Computed values

WAl4 in #8, (001) face, outermost layer W, subsurface 2 Al and, on the other side, outermost layer 2 Al, subsurface Al by r2SCAN -> average surface energy 1.81 J/m2, mean tensile surface stress averaged over in-plane directions 1.1 N/m
Cu3TaTe3Se in #160, (0001) face, outermost layer Ta, subsurface 3 Te and, on the other side, outermost layer 3 Cu, subsurface Se by r2SCAN+rVV10 -> average surface energy 0.81 J/m2, mean tensile surface stress averaged over in-plane directions 0.2 N/m
Ca3Au3In in #62, (100) face, outermost layer Ca, subsurface Ca and In and, on the other side, outermost layer Ca, subsurface Au by r2SCAN -> average surface energy 0.83 J/m2, mean tensile surface stress averaged over in-plane directions 0.2 N/m
Ba7Al4Ge9 in Fmm2, (111) surface, ending in Al over Ba and, on the other side, ending in 2 Ba over Ge by r2SCAN -> average surface energy 0.63 J/m2, mean tensile surface stress averaged over in-plane directions 0.4 N/m
MgHgSn2As4 in #82, (110) face, outermost layer HgSnAs2, subsurface MgSnAs2 and, on the other side, outermost layer MgSnAs2, subsurface HgSnAs2 by r2SCAN+rVV10 -> average surface energy 0.68 J/m2, mean tensile surface stress averaged over in-plane directions 0.6 N/m
Zr2TiPd4As4 in #6, (10-1) face, outermost layer a half layer of As, subsurface Pd and, on the other side, outermost layer a half layer of As, subsurface Pd, Pd, As and Pd by r2SCAN -> average surface energy 1.21 J/m2, mean tensile surface stress averaged over in-plane directions 0.9 N/m
Cr5Si3B in P63/mcm, (0001) surface, ending in Cr (out of Cr2B) over Cr3Si3 and, on the other side, ending in CrB (out of Cr2B) over Cr3Si3 by r2SCAN -> average surface energy 2.25 J/m2, mean tensile surface stress averaged over in-plane directions -0.1 N/m
Cu3SbS4 in #31, (100) face, outermost layer CuSbS2, subsurface Cu2S2 and, on the other side, outermost layer Cu2S2, subsurface CuSbS2 by r2SCAN -> average surface energy 0.30 J/m2, mean tensile surface stress averaged over in-plane directions 0.4 N/m
Ca5AuZn2 in #140, (101) face, outermost layer Ca, subsurface Ca and Zn and, on the other side, outermost layer Ca, subsurface Zn by r2SCAN -> average surface energy 0.70 J/m2, mean tensile surface stress averaged over in-plane directions 0.8 N/m
Ag2TeSe3 in #9, (100) face, outermost layer Ag2TeSe3, subsurface Ag2TeSe3 by r2SCAN+rVV10 -> average surface energy 0.45 J/m2, mean tensile surface stress averaged over in-plane directions 0.7 N/m
Fe5B2 in Cmmm, (001) surface, ending in 3 Fe over Fe2B2 and, on the other side, ending in Fe2B2 over 3 Fe by r2SCAN -> average surface energy 2.99 J/m2, mean tensile surface stress averaged over in-plane directions 1.7 N/m
FeB-type ThSi, (101) face, outermost layer Th, subsurface Th and, on the other side, outermost layer Th, subsurface Si by r2SCAN -> average surface energy 1.39 J/m2, mean tensile surface stress averaged over in-plane directions 1.7 N/m
Sm2Co5Ga2 in #166, (10-11) face, outermost layer Co, subsurface Sm and, on the other side, outermost layer Sm, subsurface Co by r2SCAN -> average surface energy 1.59 J/m2, mean tensile surface stress averaged over in-plane directions 1.2 N/m
GeSi3 in #115, (001) face, outermost layer Si, subsurface Si and Si and, on the other side, outermost layer Ge, subsurface Si by r2SCAN -> average surface energy 1.35 J/m2, bulk CBM minus lowest unoccupied surface-state energy 0.49 eV, mean tensile surface stress averaged over in-plane directions 0.6 N/m
Ba2Fe2N3 in #64, (110) face, outermost layer N, subsurface Ba and, on the other side, outermost layer Ba, subsurface Fe by r2SCAN -> average surface energy 0.96 J/m2, mean tensile surface stress averaged over in-plane directions -0.6 N/m
Zr2Fe3Ge in #194, (10-10) face, outermost layer 2 Ge, subsurface 2 Fe and, on the other side, outermost layer 2 Fe, subsurface Zr2Fe by r2SCAN -> average surface energy 2.24 J/m2, mean tensile surface stress averaged over in-plane directions 0.8 N/m
Sc4SbS3 in #194, (10-11) face, outermost layer Sb (out of ScSb), subsurface Sc, Sc, S, S, ScS, ScSb, S, Sc (out of ScSb) and Sc and, on the other side, outermost layer Sb (out of ScSb), subsurface Sc, Sc, S, ScS, ScSb, S, Sc (out of ScSb) and Sc by r2SCAN -> average surface energy 0.95 J/m2, mean tensile surface stress averaged over in-plane directions 1.6 N/m
Ba3Al5 in P63/mmc, (10-10) surface, ending in 2 Ba over 2 Al and, on the other side, ending in 2 Al over Al by r2SCAN -> average surface energy 0.69 J/m2, mean tensile surface stress averaged over in-plane directions 0.3 N/m
BaAl2O4 in P212121, (101) surface, ending in O over 2 Al and, on the other side, ending in Ba4O4 over O by r2SCAN -> average surface energy 1.33 J/m2, ESS − EV (filled surface states) 0.73 eV, mean tensile surface stress averaged over in-plane directions 0.2 N/m
Co4Ga3Al in #123, (100) face, outermost layer Ga3Al, subsurface 4 Co and, on the other side, outermost layer 4 Co, subsurface Ga3Al by r2SCAN -> average surface energy 2.36 J/m2, mean tensile surface stress averaged over in-plane directions 2.6 N/m
Sr3Cu2Sc2O5S2 in #139, (103) face, outermost layer Sr, subsurface CuO (out of CuScO2) and S and, on the other side, outermost layer ScO (out of CuScO2), subsurface O by r2SCAN -> average surface energy 0.88 J/m2, ESS − EV (filled surface states) 0.37 eV, bulk CBM minus lowest unoccupied surface-state energy 0.50 eV, mean tensile surface stress averaged over in-plane directions 1.5 N/m
Cu2CdSiS4 in #121, (105) face, outermost layer Cu, subsurface S and Cd and, on the other side, outermost layer S, subsurface Cu, Si, S and S by r2SCAN -> average surface energy 0.52 J/m2, mean tensile surface stress averaged over in-plane directions 0.1 N/m
Ba2CaSnS4 in #10, (10-1) face, outermost layer S, subsurface BaSn and, on the other side, outermost layer BaCaS2, subsurface S by r2SCAN+rVV10 -> average surface energy 0.42 J/m2, mean tensile surface stress averaged over in-plane directions 0.8 N/m
Zn4OS3 in #215, (110) face, outermost layer Zn, subsurface 2 S and, on the other side, outermost layer Zn2OS, subsurface Zn by r2SCAN -> average surface energy 0.49 J/m2, ESS − EV (filled surface states) 0.11 eV, mean tensile surface stress averaged over in-plane directions 0.1 N/m